With DFT-PBEsol, we obtain for the (110) surface of B2 FeRh (Pm-3m) (6.3 Å film) (remark: doubtful) a N(E) within ~0.2 eV of E_F of 0.829 states/eV per atom.

With r2SCAN+rVV10, we obtain for a neutral H interstitial (Hᵢ) in ordered MoS₀.₂₅Se₁.₇₅ (P3m1) (36-atom cell) a maximum displacement of a host atom from its unrelaxed position of 0.051 angstrom.

With rigid-ion Morse (force field), we obtain for the Sr₂TiSnO₆ (100) surface (P4/mbm) (8.5 Å film) an E_surf of 1.64 J m-2.

Calculations on Mn₂SbPSe₆ (R3) with DFT (LDA) (remark: doubtful: it includes the strain energy of another functional's geometry) yield a ΔE_f of -0.08 eV per atom.

Calculations on the CaAl₂Si₂ (11-20) surface (P-3m1) (6.2 Å film) with DFT-PBE yield a work function of 4.13 eV.

Calculations on the w-boron nitride (10-10) surface (13.2 Å film) with RPBE yield a valence band maximum below the vacuum level of 6.39 eV.

Calculations on the neutral Ge vacancy (V_Ge) (site 1 of 2) in ordered Hf₀.₅Zr₀.₅GeO₄ (I-4) (24-atom cell, from the pure elements) with DFT-PBE yield a formation enthalpy of 10.50 eV.

With WC, we obtain for gold (Au) (Im-3m) a N(E) within ~0.2 eV of E_F of 0.281 states/eV per atom and an average Fermi velocity of 14.08 10⁵ m/s.

With MACE-MPA-0 (machine-learned potential), we obtain for the In₂AlSb₃ (11-20) surface (P3m1) (6.8 Å film) an E_surf of 0.41 J m-2.

Calculations on Al substituting for Ga (Al_Ga) (3-fold site) in LuCoGa₅ (P4/mmm) (1 in 20) with DFT-PBE yield a N(E) within ~0.4 eV of E_F of 0.333 states/eV per atom.

Calculations on HfSnO₄ (Cmmm) (under +3% of biaxial strain in the (001) plane ({001} on the underlying tetragonal axes)) with r2SCANh yield a calculated largest spacing between adjacent energy levels near the Fermi level of 3.589 eV and a calculated energy of the lowest unoccupied state relative to the highest occupied state of 3.589 eV.

With DFT-PBE, we obtain for the PdCoOSe (11-20) surface (R3m) (7.9 Å film) an E_surf of 0.39 J m-2.